Computed values

[r²SCAN] Ba2Pt3IrO12 [C2/m]: average QTAIM atomic volume of Ba = 26.5 Å^3, average QTAIM atomic volume of Pt = 12.0 Å^3, average QTAIM atomic volume of Ir = 11.0 Å^3, average QTAIM atomic volume of O = 12.2 Å^3